hexafluoroacetylacetone (enol) adsorbed on α-cristobalite SiO2(101) with 4.9 single silanols per nm² (0.61 intact molecules per nm²) was studied in r2SCAN+rVV10, where its shortest H-bond distance r(H···O), surface-donated equals 2.00 Å.